Computed values

When a freestanding (011)-oriented nonpolar Pbcn Hf0.5Zr0.5O2 thin film with a thickness of 8 cation layers (Miller indices referred to a 4.9 × 5.7 × 5.2 Å cell, alternating Hf and Zr planes, 2 H2O adsorbed per 38 Å² cell on each surface) is calculated with r²SCAN+rVV10 (remark: not checked against measurements; only metastable; rough), the E(triplet) − E(singlet) is 5.3 eV.